DFT results

DFT-LDA predicts that a (100) film of MoW3C4 (~7 Å slab cut parallel to the {11-20} planes of the hexagonal parent structure) has a vacuum work function of 4.48 eV.
HSE06 hybrid DFT predicts that a neutral Al interstitial in AgAl5 (P3m1) (48-atom cell, Al-rich) (remark: doubtful: it includes the strain energy of another functional's geometry) has a ΔE_f of 2.54 eV.
DFT (PBEsol) gives Ni3Ru5 (11-20) (P3m1) (4.0 Å thick layer) a mean nearest-neighbour distance of 2.386 Å, a film thickness (nucleus to nucleus) of 2.493 Å and a shortest interatomic contact of 2.265 Å.
HSE06 hybrid DFT gives NbRu5Al4 (P4/mmm) a calculated E_g of 0.00 eV.
r2SCAN meta-GGA gives Y2GeAs (Cmcm) a lattice constant a of 4.205 Å, a b-axis length of 22.54 Å, a cell parameter along the c axis of 4.030 Å, a ρ of 5.657 g cm⁻³, a mean nearest-neighbour distance of 2.802 Å and a shortest interatomic contact of 2.781 Å.
r2SCAN meta-GGA predicts that Ru3Ta3GeSi2 (P-62m) has an enthalpy of formation of -0.57 eV atom⁻¹.
r2SCAN+D3(BJ) predicts that ReSrBa2O6 (C2/m) (remark: doubtful: it includes the strain energy of another functional's geometry) has an enthalpy of formation of -2.73 eV atom⁻¹.
HSE06 hybrid DFT predicts that Pt2GeBi (010) (Pbcm) (3.6 Å thick layer) has a calculated E_g of 0.00 eV.
DFT (PBEsol) gives a neutral Ag monovacancy (V(Ag)) in Zn2AgSc (Fm-3m) (32-atom host supercell, chemical potentials taken from the elemental phases) a ΔE_f of 2.09 eV.
r2SCAN meta-GGA gives Co2PdGe2 (101) (P4/mbm) (8.8 Å thick layer) (remark: doubtful) an average DOS within approximately ±0.2 eV of the Fermi level of 0.476 states/eV per atom, a spin polarization near the Fermi level of 8.79 % and a max. atomic spin moment m_s of 1.764 Bohr magnetons.
r2SCAN+D3(BJ) predicts that Cu substituting for Zn in La5Zn2Sn (I4/mcm) (1 in 8) has an average DOS within approximately ±0.4 eV of the Fermi level of 1.077 states/eV per atom.
HSE06 hybrid DFT predicts that CaCs2I4 (I4/mmm) has a calculated widest gap in the density of states around E_F of 4.791 eV and a calculated E_LUMO − E_HOMO of 4.791 eV.
DFT (PBEsol) gives Al3MnY3Si2 (10-10) (P-62m) (5.9 Å thick layer) (remark: not the ground state) a surface formation energy of 1.57 J/m^2.
r2SCAN meta-GGA predicts that CoHfGe2 (101) (P4/nmm) (10.4 Å thick layer) has an average DOS within approximately ±0.2 eV of the Fermi level of 0.581 states/eV per atom.
r2SCAN meta-GGA predicts that Mg4Ca3 (0001) (P63/m) (8.2 Å thick layer) has a mean nearest-neighbour distance of 3.332 Å, a film thickness (nucleus to nucleus) of 5.699 Å and a shortest interatomic contact of 3.193 Å.
DFT (PBEsol) predicts that PdPt5Ge2Si (010) (Amm2) (17.1 Å thick layer) has a surface formation energy of 1.51 J/m^2.